Cu3Nb2O8 [No. 2], (010) facet, thickness t = 14.4 Å / HSE06 (remark: not the ground state) / CBM depth below vacuum: 2.27 eV
ordered In0.25Ga0.75Se, point defect Al_Ga (site 3 of 3) in a sheet, on 1 of 12 sublattice sites / HISS / CBM depth below vacuum: 3.67 eV
LiCl [P63/mmc], (11-20) surface, 10.6 Å film / PBEsol+D3(BJ) / CBM depth below vacuum: 1.94 eV
BaHfP2 [R-3m], (11-20) surface, 3.9 Å film / HSE12 (remark: doubtful: this k-mesh is coarse for a metal) / CBM depth below vacuum: 2.33 eV
TlCl2Br [Cm], sheet, 1 layer / HSE06+D3 (remark: doubtful) / CBM depth below vacuum: 5.05 eV
Ga2Si2O7 [No. 12], (110) facet, thickness t = 14.5 Å / TM / CBM depth below vacuum: 4.62 eV
AlNbO4 [No. 109], (110) facet, thickness t = 9.1 Å / LDA / CBM depth below vacuum: 5.52 eV
RbIO2F2 [No. 29], (100) facet, thickness t = 4.2 Å / PBEsol / CBM depth below vacuum: 2.73 eV
ordered Mg0.25Zn0.75O [No. 139], (100) facet, thickness t = 10.6 Å / HISS / CBM depth below vacuum: 2.45 eV
YFBr2 [No. 71], 2D sheet, 1-layer-thick film / r2SCAN / CBM depth below vacuum: 3.51 eV
KCNS, (010) slab, roughly 13 Å in thickness, outermost S sites occupied by O / PBEsol / CBM depth below vacuum: 1.44 eV
AgPbAsS3 [No. 14], (001) facet, thickness t = 3.6 Å / WC / CBM depth below vacuum: 3.60 eV